| Formula | Symmetry | Case | Method | Remark | Result |
|---|---|---|---|---|---|
| Co$_{3}$Cr$_{2}$VTa$_{6}$ | Immm, orthorhombic | - | r²SCAN+rVV10 | doubtful | magnetic moment per atom 0.20 μB/atom |
| AlBiF$_{6}$ | R$\bar{3}$, rhombohedral | - | PBEsol+D3 | doubtful: it relaxed to a cell whose proportions differ from the given one's by over 8% | average electron effective mass 0.93 m_e |
| TaPt2S3Se3 | P3m1 | -2.4% uniaxial strain along [1-100], other dimensions held | rMS-RPBEl | - | near-Fermi-level density of states (DOS, window half-width ≈ 0.2 eV) 0.226 states/eV per atom |
| AlScCdSe$_{3}$Te | P1, triclinic | - | GW (G0W0@r²SCAN) | - | computed E$_{g}$ 2.91 eV |
| Al$_{4}$Fe$_{5}$Si | P4/mmm, tetragonal | +3% (110) biaxial strain, out-of-plane dimension fixed | hybrid DFT (HSE06) | doubtful: the cell isn't fully relaxed | near-Fermi-level density of states (DOS, window half-width ≈ 0.2 eV) 0.241 states/eV per atom; spin polarisation of the electronic states near the Fermi level -27.54 %; maximum site-projected spin moment 2.814 Bohr magnetons; strain energy 57.16 meV per atom; mean in-plane stress (negative in compression) 5.353 GPa |
| GaIn$_{6}$PAs$_{6}$ | R3m, rhombohedral | - | PET-OMAD-S (machine-learned potential) | - | cell volume per atom 27.1 Å³/atom |
| TiTlAuAg$_{2}$O$_{4}$ | P$\bar{4}$2m, tetragonal | - | HSE12 | - | average electron effective mass 0.67 m_e |
| Zn$_{4}$STe$_{3}$ | Amm2, orthorhombic | - | DFT (LDA) | - | ΔE$_{f}$ -0.46 eV per atom |
| HfZrSnS6 | Cm | +2% biaxial strain in the (001) plane | HSE06+D3(BJ) | - | computed lowest direct band-gap energy E$_{dir}$ 1.708 eV; strain energy 8.772 meV per atom; mean in-plane stress (negative in compression) 3.155 GPa |
| PtIrCaSi$_{2}$ | I$\bar{4}$m2, tetragonal | - | hybrid DFT (HSE06) | - | bulk modulus B$_{0}$ 154 GPa |
| Ac$_{2}$Ba$_{2}$O$_{4}$IBr | Amm2, orthorhombic | - | BEEF-vdW | doubtful | m$_{h}$* (harmonic average over directions) 2.081 m_e |
| HgCN2 | P21/c | +1.2% uniaxial strain along [001] | r²SCAN+rVV10 | - | strain energy 0.149 meV per atom; applied uniaxial stress (σ > 0 for tension) 0.273 GPa |